First-principles data

amorphous SiO2 with 4.1 OH per nm², reaction OH* + PhPO3H2 → C6H6O3P* + H2O (PhPO3H2 = phenylphosphonic acid), 1.45 nm² cell, gas at 10 Pa
functional: transition-state theory on r2SCAN+rVV10
remark: this method missed its lab check on sticking probabilities; one patch of a glass that a learned potential made; the slab has a lower form
log10 of the net turnover frequency in s⁻¹ at 150 °C, neglecting competing reactions: 3.4
log10 of the net turnover frequency in s⁻¹ at 250 °C, neglecting competing reactions: 4.1
log10 of the net turnover frequency in s⁻¹ at 350 °C, neglecting competing reactions: 3.5
log10 of the net turnover frequency in s⁻¹ at 450 °C, neglecting competing reactions: 2.7